First-principles data

| Formula | Symmetry | Functional | Remark | Result | lab value |
|---|---|---|---|---|---|
| MgMnSe2 | #58 | r²SCAN | - | magnetic moment per atom 0.00 μB/atom | - |
| CoNbTa | #69 | r²SCAN | - | E_form -0.14 eV per atom | - |
| CaMn4O8 | #8 | r²SCAN | the magnetic order is undecided | magnetic moment per atom 0.31 μB/atom | - |
| Na4HgPdF8 | Cmmm | r²SCAN | - | volumetric mass density 4.65 g cm⁻³; energy relative to the most stable decomposition products 57 meV per atom; cohesive energy Ec 3.44 eV per atom | - |
| BrClSr | #62 | r²SCAN+rVV10 | - | E_form -2.64 eV per atom | - |
| AcOF (actinium oxyfluoride) | #166 | r²SCAN | - | volumetric mass density 8.17 g cm⁻³; energy relative to the most stable decomposition products -59 meV per atom; cohesive energy Ec 6.55 eV per atom | AcOF (Fm-3m): density 8.28 g/cm³ (298 K) |
| Ca7N | #148 | r²SCAN+rVV10 | - | atomic volume 34.6 Å³/atom | - |
| RbTlSeO3 | P-3 | r²SCAN | - | E_form -1.23 eV per atom | - |
| Cl4HgN2Ti2 | #7 | HSE06 | - | calculated bandgap 1.58 eV | - |
| raspite (PbWO4) | P21/c | an optimally tuned hybrid (PBE-based, with a spin-orbit correction) | - | calculated lowest direct band gap minus fundamental band gap from the optimally tuned hybrid 0.03 eV | - |
| AgFeF5 | C2/c | r²SCAN+rVV10 | - | atomic volume 13.7 Å³/atom | - |
| K2NiF4-type cesium tetrachlorocadmate | - | r²SCAN+rVV10 | - | magnetic moment per atom 0.00 μB/atom | - |